Calculated properties

PBEsol run on CaPtZnAl2 [I4mm, tetragonal] finished: density of states within about 0.2 eV of the Fermi energy = 0.487 states/eV per atom
MS-PBEl run on MgPtAgGa [F-43m, cubic], (110) facet, t_film = 8.9 Å finished: density of states within about 0.2 eV of the Fermi energy = 0.361 states/eV per atom